{"compound": "ordered Zr0.4Ti0.6N", "space_group": "No. 71", "method": "PBEsol", "N(E) within ~0.2 eV of E_F [states/eV per atom]": 0.411, "G_Hill [GPa]": 174.2, "VRH Young's modulus [GPa]": 432.5, "ν (Hill average)": 0.242, "longitudinal wave speed c_L in a polycrystal [km/s]": 8.986, "transverse wave speed c_T in a polycrystalline solid [km/s]": 5.244}
{"compound": "Al5AuLaPt", "space_group": "No. 44", "method": "PBEsol", "N(E) within ~0.4 eV of E_F [states/eV per atom]": 0.317}
{"compound": "MnO6V2Zr", "space_group": "No. 146", "system": "neutral Mn on the Zr site (Mn_{Zr}), 40-atom cell, from the pure elements", "method": "r2SCAN", "E_form [eV]": 3.99}
{"compound": "Zr2WMoC4", "space_group": "P2/m", "system": "neutral Zr-on-Mo antisite, 32-atom cell", "method": "r2SCAN", "N(E) within ~0.4 eV of E_F [states/eV per atom]": 0.296}